Calculated properties

Crystal & Space group & Theory & Result \\
\hline
ordered In$_{0.625}$Ga$_{0.375}$Se & Pm & PET-OMat-S+D3(BJ) (machine-learned potential) & Voigt–Reuss–Hill shear modulus 15.64 GPa; E$_{Hill}$ 39.76 GPa; Poisson's ratio from the Hill-averaged bulk and shear moduli 0.271 \\
Pd2Pb & Pnma & PET-MAD-S 1.6 (machine-learned potential) & Voigt–Reuss–Hill shear modulus 18.45 GPa; E$_{Hill}$ 52.12 GPa; largest normal-mode wavenumber at the simulation cell's Brillouin-zone center 154.0 cm-1; Poisson's ratio from the Hill-averaged bulk and shear moduli 0.412; polycrystalline longitudinal sound velocity 3.104 km/s; shear sound speed (polycrystalline) 1.198 km/s \\
Sc$_2$ZrCoCu$_2$Al$_3$ & Amm2 & PET-OMat-S (machine-learned potential) & Voigt–Reuss–Hill shear modulus 36.87 GPa; E$_{Hill}$ 98.87 GPa; Poisson's ratio from the Hill-averaged bulk and shear moduli 0.341; polycrystalline longitudinal sound velocity 5.513 km/s; shear sound speed (polycrystalline) 2.710 km/s; Debye temperature from elastic wave velocities 356.1 K \\
MgAgInS$_3$ & Cm & DFT (r2SCAN) & Voigt–Reuss–Hill shear modulus 16.57 GPa; E$_{Hill}$ 45.44 GPa; Poisson's ratio from the Hill-averaged bulk and shear moduli 0.371; polycrystalline longitudinal sound velocity 4.510 km/s; shear sound speed (polycrystalline) 2.042 km/s; Debye temperature from elastic wave velocities 238.0 K \\